Simulation summary

r²SCAN with spin-orbit coupling run on anti-K2NiF4-type Ca4Sb2O finished: linear coefficient of the conduction edge's spin splitting in r2SCAN = 0.00 eV Å, share of Rashba's pattern in the conduction edge's spins in r2SCAN = 0.00 %, valley splitting of the valence edge in r2SCAN = 0.000 meV